When BaRhIrGa2 [No. 119] is calculated with r²SCAN, the ρph(300 K) in the ab plane is 28.60 micro-ohm cm, the ρc (phonon-limited, 300 K) is 48.34 micro-ohm cm, the electron-phonon coupling constant λ is 0.153 and the mean free path of electrons at room temperature is 19.20 nm. We ran LDA on ScGa2AlN4 [P3m1] and found that its harmonic average of the effective mass of holes over crystal directions is 0.618 m0. When FeIr3 [No. 123] ((001)-plane biaxial strain: +1.5%) is calculated with PET-OMat-S (machine-learned potential), the max. Γ phonon freq. (computed cell) is 217.0 cm^-1, the strain energy per atom is 7.417 meV/atom and the mean in-plane stress σ∥ (positive = tensile) is 5.631 GPa. When NiAs-type nickel monosulfide is calculated with MACE-MPA-0 (machine-learned potential), the lowest ω_opt(Γ) (< 0 if imaginary) is 72.30 cm^-1. We ran HSE on BeCN2 [No. 122] (6 GPa) and found that its calculated band gap is 5.65 eV. When Cd4MgTe5 [No. 166] is calculated with PET-OMAD-S (machine-learned potential), the formation energy from the elements is -0.37 eV/atom. When InGaTeS2 [Cmc21] is calculated with r2SCAN+D3(BJ)+SOC, the volume is 25.5 A^3/atom. We ran RPA@r2SCAN on zinc-blende aluminium phosphide and found that its formation energy from the elements is -0.82 eV/atom. Experimentally, it has a formation enthalpy of -39.3 kcal/mol (298 K).